* H atom elimination from CH₂SH upon gas-phase electron capture to leave the HSCH⁻ anion, parent molecule: sulfanylmethyl radical: ωB97M-V//ωB97X-D3(BJ) (remark: not checked against measurements) thermodynamic threshold (T = 0 K) 3.34 eV
* gas-phase ion-pair formation e⁻ + GaMe2F → GaMeF⁺ + CH3⁻ + e⁻: ωB97M-V//ωB97X-D3(BJ) (remark: not checked against measurements) thermodynamic threshold (T = 0 K) 10.42 eV
* gas-phase dipolar dissociation e⁻ + PbH → Pb⁺ + H⁻ + e⁻: ωB97M-V//ωB97X-D3(BJ) (remark: not checked against measurements) thermodynamic threshold (T = 0 K) 8.14 eV
* dipolar dissociation (DD) channel e⁻ + ReF₃ → F⁻ + [ReF₂]⁺ + e⁻ (gas phase): CCSD(T)//ωB97X-D3(BJ) (remark: not checked against measurements) thermodynamic threshold (T = 0 K) 10.41 eV
* gas-phase dissociative ionization e⁻ + YMe → Y⁺ + CH3 + 2 e⁻: PBE0-D3(BJ)//ωB97X-D3(BJ) (remark: not checked against measurements; a ground state's spin is unsure) thermodynamic threshold (T = 0 K) 9.01 eV
* gas-phase dissociative electron attachment e⁻ + InMe(OAc) → InMe + OAc⁻: PBE0-D3(BJ)//ωB97X-D3(BJ) (remark: not checked against measurements) thermodynamic threshold (T = 0 K) -0.24 eV
* gas-phase ion-pair formation e⁻ + Ru(CO)(NH3) → Ru(NH3)⁻ (as loosely held pieces) + CO⁺ + e⁻: CCSD(T)//ωB97X-D3(BJ) (remark: not checked against measurements) thermodynamic threshold (T = 0 K) 15.95 eV
* gas-phase dissociative electron attachment e⁻ + SiEtF3 → SiF3⁻ + C2H5: PBE0-D3(BJ)//ωB97X-D3(BJ) (remark: not checked against measurements) thermodynamic threshold (T = 0 K) 1.71 eV
* ionizing electron–ZnCl(OAc) collision in the gas phase that yields the ZnCl cation, a neutral OAc fragment and 2 free electrons: B2GP-PLYP-D3(BJ)//ωB97X-D3(BJ) (remark: not checked against measurements) thermodynamic threshold (T = 0 K) 13.24 eV
* gas-phase DEA reaction TaCl₅(CO) + e⁻ → TaCl₄(CO) + Cl⁻: r2SCAN-D4//ωB97X-D3(BJ) (remark: not checked against measurements) thermodynamic threshold (T = 0 K) -0.07 eV
* the gas-phase dissociative electron attachment e⁻ + MgMeCl → MgCl + CH3⁻: ωB97M-V//ωB97X-D3(BJ) (remark: not checked against measurements) thermodynamic threshold (T = 0 K) 2.77 eV
* H atom elimination from AlH₂(OSiH₃) upon gas-phase electron capture to leave the AlH(OSiH₃)⁻ anion: PBE0-D3(BJ)//ωB97X-D3(BJ) (remark: not checked against measurements) thermodynamic threshold (T = 0 K) 2.11 eV
* TiCl₂(NH₂)⁺ + Cl + 2e⁻ channel in electron ionization of gaseous TiCl₃(NH₂): CCSD(T)//ωB97X-D3(BJ) (remark: not checked against measurements; some of this molecule's thresholds have a large triples correction) thermodynamic threshold (T = 0 K) 12.11 eV
* gas-phase DEA reaction InH₃(AsH₃) + e⁻ → InH₂(AsH₃) + H⁻: ωB97M-V//ωB97X-D3(BJ) (remark: not checked against measurements) thermodynamic threshold (T = 0 K) 2.36 eV
* gas-phase dissociative electron attachment e⁻ + TaCl3(OEt) → TaCl3 + OEt⁻: B2GP-PLYP-D3(BJ)//ωB97X-D3(BJ) (remark: not checked against measurements; a ground state's spin is unsure) thermodynamic threshold (T = 0 K) 3.06 eV
* the gas-phase dissociative ionization e⁻ + GaHMeCl → GaHMe⁺ + Cl + 2 e⁻: PBE0-D3(BJ)//ωB97X-D3(BJ) (remark: not checked against measurements) thermodynamic threshold (T = 0 K) 11.03 eV
* gas-phase dissociative ionization e⁻ + MoCl2(PMe3)2 → MoCl2(PMe3)⁺ + PMe3 + 2 e⁻: PBE0-D3(BJ)//ωB97X-D3(BJ) (remark: not checked against measurements; a ground state's spin is unsure) thermodynamic threshold (T = 0 K) 8.35 eV
* the gas-phase dissociative ionization e⁻ + Se(OH)(OiPr) → Se(OH)⁺ + OiPr + 2 e⁻: CCSD(T)//ωB97X-D3(BJ) (remark: not checked against measurements) thermodynamic threshold (T = 0 K) 11.75 eV
* ionizing electron–SnCl₃(NC₄H₈) collision in the gas phase that yields the SnCl₃ cation, a neutral NC₄H₈ fragment and 2 free electrons, ligand: pyrrolidino: ωB97M-V//ωB97X-D3(BJ) (remark: not checked against measurements) thermodynamic threshold (T = 0 K) 11.13 eV
* the gas-phase dissociative ionization e⁻ + TiOBr2 → TiOBr + Br⁺ + 2 e⁻: r2SCAN-D4//ωB97X-D3(BJ) (remark: not checked against measurements) thermodynamic threshold (T = 0 K) 15.92 eV
* the gas-phase dissociative ionization e⁻ + MoHCl → MoH + Cl⁺ + 2 e⁻: ωB97M-V//ωB97X-D3(BJ) (remark: not checked against measurements) thermodynamic threshold (T = 0 K) 16.94 eV
* gas-phase ion-pair formation e⁻ + Fe(chd)(CO)2 → Fe(CO)2⁻ + chd⁺ + e⁻, chd: 1,3-cyclohexadiene: r2SCAN-D4//ωB97X-D3(BJ) (remark: not checked against measurements; the double hybrid and the other functionals disagree; a ground state's spin is unsure) thermodynamic threshold (T = 0 K) 9.20 eV
* gas-phase dissociative ionization e⁻ + AlEt3 → AlEt2 + C2H5⁺ + 2 e⁻: CCSD(T)//ωB97X-D3(BJ) (remark: not checked against measurements) thermodynamic threshold (T = 0 K) 11.38 eV
* gas-phase dissociative ionization e⁻ + AlMe(OMe) → AlMe + OCH3⁺ (rearranged) + 2 e⁻: PBE0-D3(BJ)//ωB97X-D3(BJ) (remark: not checked against measurements) thermodynamic threshold (T = 0 K) 10.68 eV